alpha-cristobalite SiO2 [No. 92], substitutional C impurity at the O site, dopant: C, 6.25%; hybrid DFT (HSE06); cell length a 5.131 Å; c-axis lattice parameter 7.190 Å; average distance from the dopant site to its 2 nearest neighbors 1.813 Å; volume change per atom 4.261 %
rhombohedral CrCl3 [No. 148], sheet, thickness 1 layer; rev-vdW-DF2; maximum site-projected spin moment 2.843 μB; magnetocrystalline anisotropy energy (positive for an easy axis) 0.006 meV atom⁻¹; magnetocrystalline anisotropy energy per unit film area (positive for an easy axis) 0.024 mJ/m²; orbital part of the moment on the most strongly magnetic element -0.021 μB
In4P3Sb [R3m]; DFT (r2SCAN); cell length a 4.286 Å; c-axis lattice parameter 42.19 Å
BaIrGa2 [P63/mmc]; r2SCAN+D3(BJ)-ATM+SOC; E_f -0.57 eV atom⁻¹
La2Sc2BiSb (100) surface [No. 107], film thickness 9.0 Å; AM05; work function 2.70 eV
Sc4HfAl2 [R-3m], (10-11) surface, 8.2 Å film; DFT (PBEsol); work function 2.97 eV
BaCaCuAl [No. 160], neutral Al vacancy, 28-atom simulation cell, with respect to the elemental phases; rev-vdW-DF2 (remark: doubtful: it includes the strain energy of another functional's geometry); formation energy 1.09 eV
L21 VCo2Ga; BEEF-vdW; DOS near EF (about ±0.4 eV) 0.625 states/eV per atom; spin polarisation near the Fermi level 55.67 %; maximum site-projected spin moment 0.919 μB
NbW6Mo [P4/mmm], neutral W vacancy (site 3 of 3), 32-atom cell; N12; DOS near EF (about ±0.4 eV) 0.526 states/eV per atom
BeHg5Te6 [No. 8]; SevenNet-l3i5+D3(BJ) (machine-learned potential); E_f -0.13 eV atom⁻¹
Al3P2As [No. 115], neutral As-on-Al antisite defect (site 2 of 4), 48-atom supercell; hybrid DFT (HSE06); calculated widest DOS gap near the Fermi level EF 0.479 eV; calculated energy of the lowest unoccupied state relative to the highest occupied state 0.174 eV
Ti2VO6 (100) surface [No. 58], film thickness 9.3 Å; hybrid DFT (HSE06) (remark: doubtful: the run may have ended in a false, metastable or unconverged electronic or spin state); γ_surf 0.97 J m⁻²
Cs2HOCl [P21/m], (010) surface, 9.3 Å film; TASK; VBM depth below vacuum 4.69 eV
Cu3As2O8 [No. 2], substitutional Bi impurity at the As site, site fraction 1/4; B3LYP (remark: not the ground state); calculated energy of the lowest unoccupied state relative to the highest occupied state 2.569 eV; net spin magnetic moment per cell 6 μB; maximum site-projected spin moment 0.758 μB
TaMoGe2Si2 [No. 38]; MVS; DOS near EF (about ±0.4 eV) 0.260 states/eV per atom
Ca3Ru4Ga4 [I-43m], neutral Ca-on-Ru antisite, 33-atom cell, from the pure elements; DFT (r2SCAN); formation energy 1.47 eV
SrNiSiN [No. 129]; DFT (r2SCAN); cell length a 3.773 Å; c-axis lattice parameter 8.704 Å; density ρ 5.051 g cm⁻³; avg. NN distance rNN 2.075 Å; minimum interatomic distance 1.689 Å
SrAu2SnS4 (100) surface [No. 23], film thickness 12.9 Å; DFT (PBEsol); calculated lowest direct bandgap 1.274 eV
La2RuPd (110) surface [No. 225], film thickness 10.1 Å; PET-OMat-S (machine-learned potential); γ_surf 0.66 J m⁻²
Ti2Ni [Cmcm], (110) surface, 8.5 Å film; SevenNet-0 (machine-learned potential); γ_surf 1.74 J m⁻²
VPtB (001) surface [No. 63], film thickness 7.3 Å; DFT (PBEsol); work function 4.61 eV
Ag5F3Br2 (100) surface [No. 12], film thickness 10.3 Å; DFT (PBEsol); VBM depth below vacuum 5.80 eV
Cu2SnS3, (010) film, roughly 11 angstroms thick, using the ordered phase's crystallographic axes, outermost sulfur atoms replaced by selenium; MS0; conduction band minimum below the vacuum level 4.39 eV
MoPd4 (10-11) surface [No. 166], film thickness 9.5 Å; DFT (r2SCAN) (remark: doubtful); DOS near EF (about ±0.2 eV) 1.250 states/eV per atom